Simulation summary

monoclinic ordered GeS0.375Se0.5Te0.125 (space group #6), applied [001]–[010] shear of +1.5% | DFT (LDA) | directionally averaged hole effective mass (harmonic mean): 0.456 m₀
orthorhombic Sn2ScAuO6 (space group #25), at 2.5 GPa | DFT-PBEsol (remark: doubtful) | directionally averaged hole effective mass (harmonic mean): 2.069 m₀